Computed values

Measurements on CuInS2 (chalcopyrite, I-42d) find an electron affinity of 4.04 eV. TASK gives the (11-20) surface of CuInS2 in R3m (9.7 Å film) an E_vac − E_CBM of 3.83 eV.

HISS predicts that the (100) surface of Ca2ZrO4 in Pbam (14.2 Å film) has an E_vac − E_CBM of 2.89 eV.

HSE03 predicts that the (100) facet of KNa₂VO₄ in I4̄2m (14.3 Å film) has an E_vac − E_CBM of 2.16 eV.

BEEF-vdW predicts that the (100) surface of RaBe2P2 in I4/mmm (9.4 Å film) has an E_vac − E_CBM of 3.84 eV.